With GGA-PBEsol, we obtain for In_{Ag} in RhCo₃PtAg [Cm] (sublattice concentration 1/6) (remark: doubtful) a net spin magnetic moment per cell of 37.55 μB.
With GGA-PBEsol, we obtain for neutral v_{Cl} in AmCl₃ [P6₃/m] (supercell of 24 atoms) a net spin magnetic moment per cell of 37 μB and a largest on-site spin moment of 5.917 μB.
Calculations on CdHgGeTe₄ [C2] with r2SCAN+rVV10 yield a theoretical band gap of 1.1 eV.
With MACE-MPA-0 (machine-learned potential), we obtain for Ir₂CoZn [R3m] a volume of 14 Å3/atom.
Calculations on Sb substituting for As (next to 2 Ga and 2 In) in InGa3PAs3 [P1] (1 in 12) with SevenNet-l3i5 (machine-learned potential) yield a substitutional energy of 0.6 eV.
Calculations on ScHf₂Zn₉ [C2/m] with r²SCAN yield a shortest interatomic distance of 2.524 angstrom.
With GGA-PBEsol, we obtain for MgIrCoAl [F-43m] a wavenumber of the lowest-lying optical phonon at the Brillouin zone centre (negative if imaginary) of 175.6 cm⁻¹.
With r²SCAN, we obtain for a (100)-oriented Ag₂Te₂Se surface [C2/m] (slab thickness = 3.5 Å) a theoretical band gap of 0.0 eV.
Calculations on neutral v_{I} (site 2 of 2) in CsAuI₄O₁₂ [C2] (36-atom host supercell, chemical potentials taken from the elemental phases) with TM (remark: doubtful: it includes the strain energy of another functional's geometry) yield a defect formation enthalpy ΔHf of 3.4 eV.
Calculations on neutral Ir_{Sn} (4-fold site) in CaIr₂Sn₂ [P4/nmm] (30-atom host supercell, chemical potentials taken from the elemental phases) with r²SCAN yield a defect formation enthalpy ΔHf of 1.3 eV.
Calculations on Ga substituting for Ge in TiMnCoGe [F-43m] (1 in 8) with GGA-PBEsol (remark: doubtful: the moment doesn't fit the electron count, so bands are partly filled on this k-mesh) yield a theoretical ε(lowest unoccupied) − ε(highest occupied) of 0.000 eV.
With HSE06, we obtain for the (101) surface of Hf3RhCo2 [P4/mmm] (11.9 Å film) a theoretical band gap of 0.0 eV.
Calculations on the (010) surface of Ti3B4 [Immm] (6.5 Å film) with PET-OMAD-S (machine-learned potential) yield a surface energy of 3.6 J/m².
With GGA-PBEsol, we obtain for a neutral Zn vacancy in CdZn2Se3 [I-4m2] (30-atom cell, from the pure elements) a defect formation enthalpy ΔHf of 3.3 eV.
With SevenNet-l3i5 (machine-learned potential), we obtain for NbSnS₂Se₂ [C2/m] (remark: doubtful: it includes the strain energy of another functional's geometry) an enthalpy of formation of -0.6 eV atom⁻¹.
With HSE06, we obtain for a (110)-oriented MgAg₈Sn₂ surface [C2/m] (slab thickness = 7.9 Å) (remark: doubtful: it includes the strain energy of another functional's geometry) a surface energy of 0.9 J/m².
With SevenNet-l3i5 (machine-learned potential), we obtain for Fe13Si2 [C2/m] a wavenumber of the lowest-lying optical phonon at the Brillouin zone centre (negative if imaginary) of 98.18 cm⁻¹.
With LDA, we obtain for a (110)-oriented V₂In surface [I4/mmm] (slab thickness = 8.9 Å) (remark: doubtful: it includes the strain energy of another functional's geometry) a surface energy of 2.1 J/m².
With r²SCAN, we obtain for Sc₃RhNi₂ [P4/mmm] a volume of 16 Å3/atom.
Calculations on Si₄C₃Ge [Pmc2₁] with LDA (remark: doubtful: it includes the strain energy of another functional's geometry) yield an enthalpy of formation of 0.0 eV atom⁻¹.
Calculations on neutral Ir_{Hf} in ScHfIrRh [F-43m] (supercell of 32 atoms) with r²SCAN yield a mean outward displacement of first-shell atoms from the defect site of 0.102 angstrom and a max. displacement of host atoms of 0.200 angstrom.
Calculations on ordered LaIn₀.₅Ga₀.₅ [Fm-3m] with GGA-PBEsol yield a wavenumber of the lowest-lying optical phonon at the Brillouin zone centre (negative if imaginary) of 107.1 cm⁻¹.
Calculations on a 2D slab of Zr₃VS₈ [R-3m] (2-layer) with v2-sregTM yield a theoretical band gap of 0.0 eV.
Calculations on neutral v_{Hg} (site 2 of 4) in ordered Cd₀.₅Hg₀.₅S₀.₆₂₅Te₀.₃₇₅ [Pm] (32-atom host supercell, chemical potentials taken from the elemental phases) with GGA-PBEsol (remark: doubtful) yield a defect formation enthalpy ΔHf of 1.2 eV.